Simulation summary

With PBE+D3, we obtain for the (11-20) surface of InAl2P3 in P3m1 (5.9 Å film) an ionization potential of 5.64 eV.
Calculations on a sheet of GaSbSe2Te with HSE06 (remark: doubtful) yield an ionization potential of 4.63 eV.
With PBE, we obtain for the (11-20) surface of Ga3AlN4 in P3m1 (4.8 Å film) an ionization potential of 5.51 eV.
With PBE+D3(BJ), we obtain for a sheet of Hf3S3SeTe2 in P31m, no. 157 (2-layer) (remark: doubtful) an ionization potential of 4.81 eV.